Crystal; Space group; Theory; Result
LuYO3; R-3, #148; HSE06+D3; "calculated minimum vertical gap between the valence and conduction bands 6.12 eV; calculated energy gap including spin-orbit interaction 6.03 eV; calculated density 7.53 g/cm3; signed distance to the hull of all other phases (positive above) 45 meV atom⁻¹"
Co2Cr3O12; P2_13, #198; r2SCAN meta-GGA; volume 13.9 Å³ per atom
Rb15Ga(BF4)Br12Cl3; R3m, #160; r2SCAN+rVV10; volume 34.8 Å³ per atom
Mg2SnSe2I2; R-3m, #166; r2SCAN+rVV10; "shear modulus 16 GPa; Young modulus 40 GPa"